## orthorhombic LaMn₂Al₁₀ in Cmcm, orthorhombic
r2SCAN meta-GGA results
remark: metallic, and in good metals electrons carry most of the heat
ratio of bulk to shear moduli (K/G): 1.39
longitudinal wave speed cL: 6.51 km/s
transverse elastic wave velocity vt: 3.94 km/s
mean sound velocity vm: 4.36 km/s
TD: 508 K
amorphous limit of the lattice thermal conductivity: 1.2 W m-1 K-1

## orthorhombic BaPd₂Bi in Pmmn, orthorhombic
r2SCAN+rVV10 results
EFG Vzz (Ba): -8.91 ×10²¹ V/m²
asymmetry parameter of the electric field gradient at Ba: 0.57
modulus of the barium nuclear quadrupole coupling e²Qq/h: 50.9 MHz
Ba NQR frequency ν_NQR (highest line): 26.8 MHz
EFG Vzz (Pd): 11.9 ×10²¹ V/m²
asymmetry parameter of the electric field gradient at Pd: 0.17

## orthorhombic SrNi₂Ti₂O₇ in Fmm2, orthorhombic
r2SCAN+U results
∂Eg/∂p: -35.8 meV/GPa
theoretical V(dE_g/dV): 5.10 eV
d(log moment)/d(log volume): 0.08
bulk modulus: 142 GPa

## monoclinic P₂S₇ in P2₁/c, monoclinic
r2SCAN+rVV10 results
elastic tensor component C46: -0.6 GPa

## monoclinic Zr₂AlSi₂ in C2/c, monoclinic
r2SCAN meta-GGA results
EFG Vzz (Zr): 3.82 ×10²¹ V/m²
asymmetry parameter of the electric field gradient at Zr: 0.40
modulus of the zirconium nuclear quadrupole coupling e²Qq/h: 16.3 MHz
Zr NQR frequency ν_NQR (highest line): 4.74 MHz
EFG Vzz (Al): -0.69 ×10²¹ V/m²
asymmetry parameter of the electric field gradient at Al: 0.08

## monoclinic Sr₂ScCrO₆ in C2/m, monoclinic
r2SCAN+U results
CBM effective mass: 1.40 m0

## rhombohedral BiScIn₂O₆ in R3, rhombohedral
r2SCAN meta-GGA results
CBM effective mass: 1.60 m0

## orthorhombic Zn₄GaAl in Pmmm, orthorhombic
r2SCAN meta-GGA results
avg. Bader vol. (Zn): 15.3 Å^3
avg. Bader vol. (Ga): 16.6 Å^3
avg. Bader vol. (Al): 13.2 Å^3

## Sc5Ga2Bi2 in Cmce
r2SCAN meta-GGA results
mean atomic volume: 23.0 A^3/atom

## Cs2SnTeS2 in C2/m
r2SCAN+rVV10 results
formation energy: -1.07 eV/atom

## orthorhombic Sc₆Cu₂Ag in Immm, orthorhombic
r2SCAN meta-GGA results
spontaneous magnetization: 0.029 T
Fermi-level spin polarization: -2 %

## HfZr6Ti2 in P6/mmm
r2SCAN meta-GGA results
avg. Bader vol. (Hf): 21.0 Å^3
avg. Bader vol. (Zr): 23.4 Å^3
avg. Bader vol. (Ti): 15.6 Å^3

## tetragonal RhPt₆Ag in P4/mmm, tetragonal
r2SCAN meta-GGA results
d(log moment)/d(log volume): 2.36
bulk modulus: 238 GPa

## monoclinic SrSnSe₂ in P2₁/c, monoclinic
r2SCAN + SOC results
spin splitting of the valence band: 0.00 meV
spin-splitting parameter α of the valence band: 0.00 eV Å
magnitude of the conduction-band spin splitting: 0.00 meV
conduction-band spin-splitting coefficient α: 0.00 eV Å

## monoclinic C₁₄H₁₀Br₂CuN₄ in P2₁/c, monoclinic
r2SCAN+rVV10 results
electron DOS mass mde: 13 m0
effective density of states in the conduction band at room temperature: 1.1e+21 per cm³
E(next same-spin CB) − E(lowest CB): 0.00 eV
effective mass (holes): 11 m0
hole DOS effective mass: 6.6 m0
hole effective density of states (Nv) at room temperature: 4.3e+20 per cm³

## La4MgNi2 in Cc
r2SCAN meta-GGA results
avg. Bader vol. (La): 28.5 Å^3
avg. Bader vol. (Mg): 21.7 Å^3
avg. Bader vol. (Ni): 28.5 Å^3

## monoclinic TaNb₂Te₆ in C2/m, monoclinic
r2SCAN+rVV10 results
DOS at the Fermi level: 0.35 per eV per atom

## orthorhombic SrMgGe₃ in Cmcm, orthorhombic
r2SCAN meta-GGA results
modulus of the magnesium nuclear quadrupole coupling e²Qq/h: 2.44 MHz
Mg NQR frequency ν_NQR (highest line): 0.660 MHz

## hexagonal Co₇B₃ in P6₃mc, hexagonal
r2SCAN meta-GGA results
ρλ along the worst axis: 21.7 ×10⁻¹⁶ Ω m²
transport spin polarization Pt: 67 %

## triclinic RbYCuBr₆ in P1, triclinic
r2SCAN+rVV10 results
conduction-band effective mass along b: 8.6 m0
electron effective mass me* at 3° from c: 44 m0

## triclinic C₁₆H₁₀F₈I₂O₃S in P1̄, triclinic
r2SCAN+rVV10 results
shortest H–O distance: 1.00 angstrom
shortest C–H distance: 1.09 angstrom
shortest C–F distance: 1.33 angstrom
shortest C–O distance: 1.34 angstrom
shortest C–C bond length: 1.38 angstrom
shortest O–S distance: 1.54 angstrom

## NaLiGeBr4 in Imma
r2SCAN+rVV10 results
mean atomic volume: 27.4 A^3/atom

## orthorhombic CaFe₄As₃ in Pnma, orthorhombic
r2SCAN meta-GGA results
CIELAB lightness: 73
CIE a*: 0.00
CIELAB b*: 7
C*ab: 7

## cubic ScHfIrPt in F4̄3m, cubic
r2SCAN meta-GGA results
mean atomic volume: 17.5 A^3/atom